Al2Ga2NP3 in Cm, under biaxial strain of +1% in the (100) plane by LDA (remark: doubtful) => electron effective mass m* 0.33 m0
Mn2Cr in Fd-3m, cell parameters taken from WMn2 by LDA => D(E) averaged from about 0.2 eV below to about 0.2 eV above E_F 1.663 states/eV per atom, largest local spin magnetic moment μ_spin 0.000 Bohr magnetons